At the HSE06 hybrid DFT level, Cs₄KRb₃Te₄ (P-43m) (remark: doubtful: it includes the strain energy of another functional's geometry) shows a mixing enthalpy with respect to F-43m CsRbTe and F-43m CsKTe of 0.374 meV atom⁻¹.